DFT results

MoS₂Se₆W₃, two-dimensional (2D) nanosheet, -3% biaxial strain in its plane by PBE -> calculated band gap 1.5 eV